Calculated properties

| Crystal | Space group | Case | Functional | Remark | Result |
|---|---|---|---|---|---|
| InAlO2 | R-3m | titanium atom occupying an aluminum lattice site, 1 in 7 | r2SCAN meta-GGA | - | lattice constant a 2.917 angstrom; unit cell dimension c 19.82 angstrom; average distance from the impurity site to the 6 nearest atoms 1.978 angstrom; ΔV/V (per-atom volumes) 3.842 % |
| Ti2Pt2In | - | (100) film, about 7 Å thick (on the ordered crystal's own axes), with Cu for the outermost Pt | r2SCAN meta-GGA | doubtful | work function Φ 4.00 eV |